[transition-state theory on optB88-vdW//r2SCAN+rVV10] hydroxylated monoclinic HfO2(-111), with 2.3 terminal OH and 2.3 bridging OH per nm², reaction Ru(tmm)(CO)3 → RuC7H6O3* (in which the surface's O-H bond parts; Ru(tmm)(CO)3 = tricarbonyl(trimethylenemethane)ruthenium) at a full inhibitor layer of (dimethylamino)trimethylsilane (bound by SiMe3(NMe2) + H* → SiC3H9* + C2H7N; 3.1 per nm²), 1.31 nm² cell, gas at 10 Pa (remark: not checked against measurements; a higher saddle may lie on the way; other bonds change too; the product can fall back, so it assumes a further step that takes 1 s; with estimated vibrations): log10 of the site-normalised net rate (s⁻¹) at 150 °C, parallel reactions not considered = -49.8, log10 of the site-normalised net rate (s⁻¹) at 250 °C, parallel reactions not considered = -43.2, log10 of the site-normalised net rate (s⁻¹) at 350 °C, parallel reactions not considered = -38.7